ZrWSn2Se4S4 [C2/m, #12], 1/1 SL / r2SCAN / mean distance from S to its 3 nearest neighbours 2.550 Å / mean distance from Se to its 3 nearest neighbours 2.701 Å
NbMoSe2S2 [Cm, #8], 1/1 SL / r2SCAN+D3(BJ) / mean distance from S to its 3 nearest neighbours 2.429 Å / mean distance from Se to its 3 nearest neighbours 2.563 Å
CsLuSeS [P2_1/m, #11], 2/2 SL / r2SCAN / mean distance from S to its 3 nearest neighbours 2.731 Å / mean distance from Se to its 3 nearest neighbours 2.838 Å